Calculated properties

With r2SCAN-D4//ωB97X-D3(BJ), we obtain for the gas-phase dissociative ionization e⁻ + MnCp(CO)2(N2) → MnCp(CO)2⁺ + N2 + 2 e⁻ (remark: a ground state's spin is unsure) a thermochemical threshold at 0 K of 8.40 eV.
With DD-PBE0 on HSE06 geometries, we obtain for La on Zr's site next to a vacancy of O in ZrSiO4 [I41/amd] (charge -2, spin 1/2, about Cs symmetry, nucleus: Si with 3 O at 1.69 to 1.72 Å, 3.03 Å from the atom with the most spin) a N↑ − N↓ in the atom's Voronoi cell of 0.100 electrons.